crystal  space group  method  result
yttrium bismuth telluride YBiTe8  P4mm  rev-vdW-DF2  density 6.95 g/cm³; energy above competing phases 69 meV/atom; states at Fermi level 0.43 per eV per atom
LiSb5S8  P-1  r2SCAN+rVV10  volume 24.2 Å³ per atom
intermetallic YAg2Hg  Pmmn  r2SCAN+rVV10  spin polarisation of the current, negative for the minority spin 0.0 %; root-mean-square Fermi velocity 5.34 10⁵ m/s; lowest plasma frequency of any direction 3.64 eV; resistivity times mean free path 15.4 10⁻¹⁶ Ω m²; resistivity times mean free path, along the best axis 11.7 10⁻¹⁶ Ω m²; resistivity times mean free path, along the worst axis 20.2 10⁻¹⁶ Ω m²
yttrium sulfide Y5S7  C2/m  r2SCAN meta-GGA  net magnetic moment 0.00 μB per atom
intermetallic CoNi3Be4  Im-3m  r2SCAN meta-GGA  phonon-limited resistivity at 300 K along the best direction in r2SCAN 3.67 μΩ cm; ratio of the highest to the lowest resistivity by direction in r2SCAN 1; phonon-limited resistivity at 77 K by Ziman's formula 0.24 μΩ cm; rise of the phonon-limited resistivity with temperature at 300 K in r2SCAN 0.46 % per K; Drude lifetime of the electrons at 300 K in r2SCAN 50.0 fs; plasma energy in r2SCAN 5.17 eV
zinc selenogallate (ZnGa2Se4)  C2/m  HSE06+D3  volume 22.4 Å³ per atom
Nb3Re3Si2P  P-62m  DFT (PBE)  formation energy -0.50 eV per atom
strontium tin sulfide Sr3SnS4  R3m  r2SCAN+rVV10  mean electron effective mass 0.46 electron masses
thallium silver cadmium selenide TlAgCdSe2  P3m1  r2SCAN, of the electrons alone, at long wavelengths  birefringence 0.015; refractive index 3.062
barium lead sulfide BaPbS2  R-3m  r2SCAN+rVV10, averaged at 300 K  mean hole mass 0.70 mₑ
CrSeS  C2/m  r2SCAN+rVV10  mean electron effective mass 0.46 electron masses
orthorhombic molybdenum nickel boride  -  r2SCAN meta-GGA  net magnetic moment 0.00 μB per atom